Simulation summary

Crystal & Space group & Method & Calculated direct band gap [eV] \\
\hline
GaCuCl4 & No. 10 & PBE+D3(BJ) & 0.739 \\